Calculated properties

Formula & Symmetry & Functional & net spin moment [μB per atom] \\
\hline
CsLi2Bi & R-3m, rhombohedral & r2SCAN & 0.00 \\